DFT results

Fe2CoNi (Pmmm, no. 47), (110) face, film thickness 8.1 Å by DFT (PBEsol) => surface energy σ 2.50 J/m2
ThBiSe (P4/nmm), (101) surface, 11.6 Å film by DFT (r2SCAN) => surface energy σ 0.47 J/m2
Pb5SnSe6 (C2/m), (010) surface, 19.3 Å film by MS2 (remark: doubtful: it includes the strain energy of another functional's geometry) => surface energy σ 0.40 J/m2
ordered Pt2Ge0.5Si0.5 (C2/m, no. 12), (100) face, film thickness 10.0 Å by DFT (PBEsol) => surface energy σ 1.36 J/m2
ordered Hf0.5Ti0.5N (P4/mmm, no. 123), (110) face, film thickness 6.6 Å by DFT (PBEsol) (remark: doubtful: it includes the strain energy of another functional's geometry) => surface energy σ 1.66 J/m2
rock salt zirconium nitride, (001) face, film thickness 18.2 Å by DFT (PBEsol) => surface energy σ 1.57 J/m2
HfTiMo2Si4 (C2/m, no. 12), (100) face, film thickness 18.8 Å by DFT (PBEsol) => surface energy σ 2.46 J/m2
Nb3TiO8 (Cmmm, no. 65), (010) face, film thickness 10.4 Å by DFT (r2SCAN) => surface energy σ 0.84 J/m2
ordered Zr0.5Hf0.5N (P4/mmm, no. 123), (110) face, film thickness 9.1 Å by DFT (PBEsol) => surface energy σ 1.70 J/m2
TaNb2N3 (Cm, no. 8), (010) face, film thickness 8.8 Å by PET-OMAD-S (machine-learned potential) => surface energy σ 2.91 J/m2
CdGePAs (R3m, no. 160), (11-20) face, film thickness 4.1 Å by DFT (PBE) (remark: doubtful: it includes the strain energy of another functional's geometry) => surface energy σ 0.31 J/m2
Co2HfSi2 (I4/mmm, no. 139), (100) face, film thickness 3.7 Å by DFT (PBEsol) => surface energy σ 2.61 J/m2